First-principles data

amorphous In-Ga oxide (In:Ga = 2:1), Ga atom (bonded to 5 O; 3.95 Å from the defect) at interstitial H (charge -1; as H on metal; nearest metals In at 1.8 Å, In at 2.0 Å, In at 3.0 Å, In at 3.4 Å and Ga at 3.5 Å)
functional: LAK on r2SCAN geometries
remark: such values missed their lab check; a learned potential made the glass; usually not the lowest form at this charge; includes a lasting rearrangement of the glass
quadrupole interaction constant C_Q of the ⁷¹Ga nucleus: -7.6 MHz